Pd2RhV (space group Cmcm)
functional: r²SCAN
volume: 14.1 Å³ per atom